## In8SiGe3O4 [C2]
DFT (PBEsol) results
remark: doubtful: the average over energy may be far from the value at the Fermi level itself, and can even change the other way
D(E) averaged from about 0.4 eV below to about 0.4 eV above E_F: 0.146 states/eV per atom

## CaSnZn [No. 216], (110) facet, thickness t = 9.3 Å
hybrid DFT (HSE06) results
E_vac − E_VBM: 3.6 eV

## ordered Sn0.5Ge0.5Se0.25Te0.75 [No. 8]
DFT (PBEsol) results
lattice parameter a: 7.333 angstrom
b lattice parameter: 4.231 angstrom
cell parameter along the c axis: 14.29 angstrom
density ρ: 6.421 g/cm3
avg. NN distance r_NN: 2.894 angstrom
avg. distance from Se to its 6 NNs: 2.919 angstrom

## HfZr7Fe2Ni2As4 [Cm]
PET-OMat-S (machine-learned potential) results
polycrystalline shear wave velocity: 2.890 km s⁻¹
θ_D from the mean sound velocity: 368.0 K

## ordered Mg0.375Zn0.625O [No. 160], neutral O vacancy defect (site 3 of 8), supercell of 48 atoms
DFT (r2SCAN) results
mean outward displacement of first-shell atoms from the defect site: 0.015 angstrom
largest displacement magnitude among host-lattice atoms: 0.026 angstrom

## In7MgSr2 [No. 115], Sn substitutional on In (site 2 of 5), substitution level 1/28
DFT (r2SCAN) results
D(E) averaged from about 0.4 eV below to about 0.4 eV above E_F: 0.274 states/eV per atom

## Al3AuHfNiPtZr2 [No. 44]
hybrid DFT (HSE06) results
D(E) averaged from about 0.4 eV below to about 0.4 eV above E_F: 0.398 states/eV per atom
excess enthalpy over a mechanical mixture of Amm2 HfZr2Pt2NiAl3 and Amm2 HfZr2Au2NiAl3: 11.86 meV/atom

## HfPd6Sc [No. 194]
r2SCAN+SOC results
D(E) averaged from about 0.4 eV below to about 0.4 eV above E_F: 0.432 states/eV per atom

## Ba3CrNbO9Ta [No. 156]
PBEsol+DMFT results
maximum long-time d-shell magnetic moment in the paramagnetic phase: 2.820 μ_B
max. instantaneous d moment: 2.973 μ_B

## Cd4Se5TeZn2 [No. 8], neutral Zn vacancy defect (next to 3 Se and 1 Te), supercell of 36 atoms
BLYP results
remark: doubtful: the moment doesn't fit the electron count, so bands are partly filled on this k-mesh
calculated widest gap in the density of states around E_F: 0.749 eV
calculated HOMO-LUMO energy gap ΔE_HL: 0.000 eV

## Ac2BrH2P [No. 164]
DFT (r2SCAN) results
lattice parameter a: 4.296 angstrom
cell parameter along the c axis: 8.460 angstrom

## Ga2InP3 [No. 3], neutral antisite P on the In sublattice, pure-element reservoirs, 24-atom supercell
r2SCAN+D3(BJ) results
defect formation energy: 2.7 eV

## elemental rhodium [No. 225], substitutional Zr dopant, substitution level 1/27
DFT (PBEsol) results
substitution energy E_sub: -2.2 eV

## Pd2Au3CuSn6 [P-3m1], (10-10) surface, 10.9 Å film
DFT (r2SCAN) results
avg. NN distance r_NN: 2.693 angstrom
film thickness measured between the outermost atomic centers: 9.431 angstrom
shortest interatomic distance: 2.627 angstrom

## nine-layer rhombohedral barium ruthenium trioxide
HISS results
D(E) averaged from about 0.4 eV below to about 0.4 eV above E_F: 0.264 states/eV per atom

## Ba3PdSn3 [No. 2], neutral H interstitial defect, supercell of 28 atoms
DFT (r2SCAN) results
remark: doubtful: this method may have relaxed the cell to another structure than the given one
D(E) averaged from about 0.4 eV below to about 0.4 eV above E_F: 0.393 states/eV per atom

## ordered Ga0.6Al0.4As0.4Sb0.6 [No. 119]
DFT (r2SCAN) results
CBM effective mass: 0.06 m₀

## Ca3Au4Zn2In2 [P-3m1], neutral In-on-Au antisite (3-fold site), 33-atom cell, from the pure elements
SevenNet-0 (machine-learned potential) results
defect formation energy: 0.7 eV

## ordered GaP0.4Sb0.6 [No. 44]
DFT-LDA results
remark: doubtful: it includes the strain energy of another functional's geometry
formation energy: -0.2 eV per atom

## In2Ga4AlSb7 [Imm2], neutral Al-on-In antisite, 28-atom cell, from the pure elements
PET-OMat-S (machine-learned potential) results
defect formation energy: -0.1 eV

## Sc4TeSe3 [Pm-3m]
DFT (r2SCAN) results
atomic volume: 22 Å³/atom

## AgBa3Sr3Zn2 [No. 157], In substitutional on Zn, substitution level 1/6
DFT (PBEsol) results
lattice parameter a: 8.677 angstrom
cell parameter along the c axis: 5.268 angstrom
⟨d_NN⟩ (dopant site, 9-fold coordination): 3.583 angstrom
volumetric strain based on volume per atom: 1.149 %

## Hf3PtS8, neutral S vacancy defect (site 1 of 4) in a sheet, supercell of 36 atoms
hybrid DFT (HSE06) results
thickness between the outermost atoms: 3.075 angstrom
mean outward displacement of first-shell atoms from the defect site: 0.110 angstrom
largest displacement magnitude among host-lattice atoms: 0.249 angstrom

## NPSc2 [No. 123]
rSCAN results
D(E) averaged from about 0.4 eV below to about 0.4 eV above E_F: 0.072 states/eV per atom
excess enthalpy over a mechanical mixture of Fm-3m ScN and Fm-3m ScP: 427.0 meV/atom

## Ge4MoRu [No. 11], (010) facet, thickness t = 5.2 Å
BEEF-vdW results
remark: doubtful: it includes the strain energy of another functional's geometry
surface energy γ: 1.3 J/m²

## Al4AsCu2PSe4 [No. 21]
BEEF-vdW results
atomic volume: 23 Å³/atom

## Ir3W [No. 221], neutral Ir vacancy defect, supercell of 32 atoms
DFT-LDA results
D(E) averaged from about 0.4 eV below to about 0.4 eV above E_F: 0.721 states/eV per atom

## VWTaC3 [P3m1], Cr substituting for V, 1 in 4
DFT (r2SCAN) results
spin polarisation in the vicinity of the Fermi level: 22.07 %
maximum site-projected spin moment: 2.260 μ_B

## aluminium tetraoxycarbide [No. 36], Pb substitutional on Al (site 3 of 3), x_Pb = 3.12%
hybrid DFT (HSE06) results
calculated widest gap in the density of states around E_F: 1.684 eV
calculated HOMO-LUMO energy gap ΔE_HL: 1.682 eV
net spin magnetic moment per cell: 1 μ_B
maximum site-projected spin moment: 0.303 μ_B

## Al4Au3Ca2Mg [No. 21], Sn substitutional on Al (site 3 of 3), substitution level 1/12
BEEF-vdW results
D(E) averaged from about 0.4 eV below to about 0.4 eV above E_F: 0.491 states/eV per atom

## ordered Ba2InTe0.5Se3.5 [No. 1]
DFT (PBEsol) results
remark: doubtful: the cell and its end members may not have kept one structure
excess enthalpy over a mechanical mixture of P21/m Ba2InTe4 and P21/m Ba2InSe4: -5.224 meV/atom

## ordered Sn0.2Si0.8 [No. 119], Co substitutional on Si (site 3 of 5), x_Co = 6.25%
DFT (r2SCAN) results
lattice parameter a: 3.981 angstrom
cell parameter along the c axis: 28.06 angstrom
⟨d_NN⟩ (dopant site, 4-fold coordination): 2.338 angstrom
volumetric strain based on volume per atom: -2.079 %